DFT results

[r²SCAN] Zr5Ru4Ni (P4/mmm), (110) surface, 6.8 Å film: electron work function = 4.22 eV
[HSE06] Ba₆PN₂ (C2/m), (010) facet, film thickness 4.1 Å (remark: doubtful: it includes the strain energy of another functional's geometry): surface energy γ = 0.20 J/m²
[r²SCAN] Ag₃Cu₄ (R3̄m): ΔH_f = 0.11 eV atom⁻¹
[r²SCAN] CaMgIn (P4/nmm), Zn replacing Mg (Zn_Mg), 1 of 16 replaced: unit-cell edge length a = 4.516 Å, unit-cell edge length c = 8.156 Å, avg. dopant–NN distance (8 neighbors) = 3.039 Å, relative change in volume per atom = -0.761 %
[r²SCAN] VS₂N₃Cl₂ (P1̄) (remark: doubtful: it includes the strain energy of another functional's geometry): ΔH_f = -0.39 eV atom⁻¹
[WC] Ru₂RhAl₃ (P3̄m1), (101̄0) facet, film thickness 7.3 Å: N(E) within ~0.2 eV of E_F = 0.671 states/eV per atom
[r²SCAN] Be2GeSiP4 (I-4), Sb substituting for P, 1 in 16: substitution energy = 1.49 eV
[GGA-PBEsol] In2Ga3P5 (I-4m2), (100) surface, 4.0 Å film: theoretical lowest direct bandgap = 1.437 eV [observed: Ga0.6In0.4P (alloy, F-43m): optical gap = 1.85 eV (continuous film 3-3.5 nm thick on GaP(111), made by In ion implantation and annealing, optical absorption edge extrapolation)]